compound, functional, remark, reaction energy (electronic) [eV], "ΔG_rxn (200 °C, each gas at 1 bar) [eV]", "ΔG_rxn (300 °C, each gas at 1 bar) [eV]", "ΔG_rxn (400 °C, each gas at 1 bar) [eV]"
reaction MoHCp(CO)3(g) → Mo(s) + 1/2 C2H4(g) + 2 C2H2(g) + 3 CO(g), RPBE//rev-vdW-DF2, "this method missed its lab check, putting depositions too far uphill", 6.25, 2.63, 1.93, 1.24